Within r²SCAN, Rh substituting for Al at the Σ5 (310)[001] symmetric tilt grain boundary in CsCl-type RhAl (substituting for Al 1.9 Å from the boundary plane, one antisite atom per 0.84 nm²) (remark: not checked against measurements) is found to have a solute segregation energy, referenced to a substitutional site in bulk RhAl (negative values favour segregation) of -0.28 eV.